According to DFT (r2SCAN), 30° Shockley partial dislocation with an Zn interstitial in cubic Si in Fd-3m, no. 227 (Burgers vector 1/6⟨112⟩, line along ⟨110⟩, glide plane (111), core structure: glide set, with its core atoms paired along the line, one defect per 15.4 Å of line) (remark: not checked against measurements) has a transition level above the bulk valence band (+2/+1, in the bulk) of 0.03 eV and a transition level above the bulk valence band (+1/0, in the bulk) of 0.40 eV. At the r2SCAN on r2SCAN+rVV10 geometries level, a C atom (in CH4Cl2HfN; bonded to 3 H and N) of the adsorbed product of the step O-HfCl3* + MeNH2 → O-HfCl2(NHMe)* + HCl (earlier: HfCl4 binds at O-H and loses Cl as HCl) on α-cristobalite SiO2(101) with 4.9 Q³ silanols/nm² (coverage 0.61 per nm²) (remark: the product may have lower forms) shows a Bader charge of C (ground state) of 0.32 e, a Bader charge of C (with the core hole, counting its charge) of -0.76 e and an adsorbate's gain of Bader electrons with the core hole (which overstates the charge transfer) of 0.09. At the r2SCAN+rVV10 with HSE06 band edges level, a Na interstitial defect in alpha-SnO (with the pure elements as reservoirs) (remark: an unsure finite-size correction; a lower state may be missing; not checked against measurements) shows a formation energy with Fermi level in mid gap of 0.96 eV and a most stable charge with Fermi level in mid gap of 1 e. According to DFT (r2SCAN), Si at the Σ11 (113)[1-10] symmetric tilt grain boundary in fcc Cu (substituting for Cu, 1.18 solute atoms per nm²) has a shortest Si-Cu distance of 2.36 Å, a Bader charge of the Si solute of 0.13 e and an expansion normal to the boundary, relative to the clean one of 0.02 Å. According to DFT (r2SCAN), tetragonal (P42/nmc) ZrO2 with N on 1.56% of the anion sites and F on 1.56% of the anion sites (stress-free, Zr32O62NF cell) (remark: the same calculation in r2SCAN+rVV10 missed its lab check) has a mean static permittivity (at fixed strain) of 60.8, a lowest principal static permittivity (at fixed strain) of 18.5, a middle principal static permittivity (at fixed strain) of 78.3 and a highest principal static permittivity (at fixed strain) of 85.6. According to optB88-vdW//rev-vdW-DF2, the reaction RuCl(CO)2* → Ru(CO)2* + Cl* on Ru/Si-terminated CsCl-type RuSi(110) (remark: the same calculation in rev-vdW-DF2 missed its lab check; the saddle is mainly another motion than the bond's breaking) has an activation barrier from the adsorbed reactant of 0.33 eV. At the ωB97M-V/SMD//B3LYP-D4 with 12 explicit outer waters level, [In(C7H5O2)(H2O)5]²⁺(aq) (pentagonal bipyramidal, singlet, ligand bound by 2 carboxyl O; ligand, in any protonation state: benzoate) shows a total intrinsic atomic orbital charge on the outer waters of 0.63 e. According to rev-vdW-DF2//r2SCAN+rVV10, MoCl5 adsorbed on a full inhibitor layer of butanethiol (bound by BuSH + OH* → C4H9S* + H2O; 5.6 per nm²) on Cu2O(100) with 5.6 bridging OH per nm² (a model of copper's native oxide) (1.43 nm² cell) (remark: not checked against measurements; the adsorbed precursor is ionized, so this holds only at about one per cell) has a molecular adsorption energy (negative if bound) of -0.76 eV.